Task: estimate the r2SCAN, with a core hole result for boron oxyfluoride (space group Cmc2<sub>1</sub>) (element: B).
Answer: mean B 1s binding energy with a core hole 189.59 eV and range of the B 1s binding energies over the sites 0.00 eV